Computed values

Within DFT-r2SCAN, the (10-10) ZrTaN2 surface (P63/mmc) is found to have a surface energy γ of 1.97 J m-2.
Within DD-r²SCANH, Ca2BN2H (Pnma) is found to have a calculated E_gap of 5.28 eV.
Within r²SCAN+rVV10, RbAlS2 (C2/c) is found to have a theoretical density of 2.66 g cm⁻³ and a cohesive energy (E_coh) of 4.19 eV per atom.
Within DFT-r2SCAN, the (011) Zr5Pt2In4 surface (Pbam) is found to have a surface energy γ of 1.59 J m-2.
Within DFT-r2SCAN, the (100) CaPdCu4 surface (F-43m) is found to have a surface energy γ of 1.40 J m-2.
Mo2Te3 (C2/m) was studied in rev-vdW-DF2, where its total magnetic moment per atom equals 0.00 μB/atom.
Within DFT-r2SCAN, Ti15TeO32 (Cm) is found to have a shear modulus of 98 GPa and a modulus of elasticity of 250 GPa.
PbCd2HfO6 (P21/c) was studied in DFT-r2SCAN, where its shear modulus equals 69 GPa and its modulus of elasticity equals 181 GPa.
the (001) Pd2CuAg surface (P4/mmm) (sites: 1) was studied in RPA, on RPBE's structures, where its E_ads(O) from the RPA equals 1.08 eV, its E_ads^RPA(OH) equals 0.34 eV and its RPA adsorption energy of O relative to that of OH equals 0.74 eV.
Sr4MgV3O13 (P21/m) was studied in r²SCAN+U, where its E_form equals -2.88 eV per atom.
Within DFT-r2SCAN, Y2ZrO5 (Cmcm) is found to have a theoretical density of 4.63 g cm⁻³, a formation energy ΔEcp relative to the most competing phases of 49 meV/atom and a cohesive energy (E_coh) of 7.30 eV per atom.
Within r²SCAN+rVV10, MgCuP (Pnma) is found to have an E_form of -0.52 eV per atom.
Within r²SCAN+U, YBi3O6 (I-42m) is found to have a shear modulus of 34 GPa and a modulus of elasticity of 86 GPa.
Ba4Ge3O10 (C2) was studied in DFT-r2SCAN, where its shear modulus equals 25 GPa and its modulus of elasticity equals 66 GPa.
the (111) Ta3B2 surface (P4/mbm) was studied in DFT-r2SCAN, where its workfunction equals 4.57 eV.
CeMnSi (P4/nmm) was studied in DFT-r2SCAN, where its E_form equals -0.59 eV per atom.